Calculated properties

Q: What does RPA@r²SCAN give for Zn₂TiGeO₆ (space group R3)?
A: The energy of mixing ΔE_mix (reference states: ZnTiO₃ and ZnGeO₃, both in space group R3c) is -2.790 meV per atom.